Computed values

Q: What does rev-vdW-DF2 give for an ordered monolayer of the phosphonic acid C18H39O3P (R-PO(OH)2 → RPO3H* + ½ H2, R = octadecyl) on bare Cu(111) (4.55 molecules per nm², 1 per cell)?
A: The number of gauche defects in the tails is 0 per cell, the average number of bonds between adsorbate and surface, N<sub>b</sub> is 2 per molecule and the average length of the bonds between the molecule's oxygen and surface copper is 2.06 Å.

Q: What does rev-vdW-DF2 give for an ordered monolayer of the phosphonic acid C11H25O4P (R-PO(OH)2 → RPO3H* + H*, R = 11-hydroxyundecyl, H* on a surface anion) on clean (0001) facet of α-phase Al<sub>2</sub>O<sub>3</sub> (5.11 molecules/nm², 1 per cell) (remark: protons moved, so the layer isn't quite the equation's product; includes a rearrangement of the surface)?
A: The number of gauche defects in the tails is 0 per cell, the average number of bonds between adsorbate and surface, N<sub>b</sub> is 3 per molecule and the average length of the bonds between the molecule's oxygen and surface aluminum is 1.84 Å.

Q: What does rev-vdW-DF2 give for an ordered monolayer of the thiol C4H10S (R-SH → RS* + ½ H2, R = butyl) on (110) face of bare tungsten (3.54 molecules/nm², 1 per cell)?
A: The number of gauche defects in the tails is 0 per cell, the average number of bonds between adsorbate and surface, N<sub>b</sub> is 3 per molecule and the average length of the bonds between the molecule's sulfur and surface tungsten is 2.49 Å.

Task: estimate the rev-vdW-DF2 result for an ordered monolayer of the phosphonic acid C12H27O3P (R-PO(OH)2 → RPO3H* + H*, R = dodecyl, H* on a surface anion) on anatase-type TiO<sub>2</sub> with a clean exposed (101) plane (3.45 molecules/nm², 2 per cell).
Answer: number of gauche defects in the tails 0 per cell, average number of bonds between adsorbate and surface, N<sub>b</sub> 1.5 per molecule and average length of the bonds between the molecule's oxygen and surface titanium 2.00 Å

Task: estimate the rev-vdW-DF2 result for an ordered monolayer of the thiol C8H18S (R-SH → RS* + H*, R = octyl, H* on a surface anion) on pristine m-HfO<sub>2</sub>(001) (3.79 molecules/nm², 1 per cell).
Answer: number of gauche defects in the tails 0 per cell, average number of bonds between adsorbate and surface, N<sub>b</sub> 2 per molecule and average length of the bonds between the molecule's sulfur and surface hafnium 2.79 Å